Computed values

We ran rev-vdW-DF2 on NH₂NH(ads) on (CH₃)₃CN-precovered Mo(321) with a (CH₃)₃CN areal density of 3.0 × 10^14 cm⁻² (1.67 nm² cell) (remark: the layer rearranges into a lower form than its reference; the search may have missed a lower arrangement of the layer) and found that its closest N(ads)–Mo(surf) contact is 2.12 angstrom, its largest N-H bond length inside the adsorbate is 1.04 angstrom and its r(N–N) within the adsorbate is 1.45 angstrom.

When N2H4 adsorbed on a free monolayer of MoS2, with one top S in 16 missing (coverage 0.72 per nm², intact) is calculated with r2SCAN+rVV10, the shortest bond length between an N atom of the adsorbate and an Mo atom of the surface is 2.55 angstrom, the shortest hydrogen bond donated by the adsorbate's N-H group, H···S distance is 2.45 angstrom, the largest change in d(N–H) from the free to the adsorbed molecule is 0.009 angstrom and the largest N-N bond length change, adsorbed minus free molecule is 0.008 angstrom.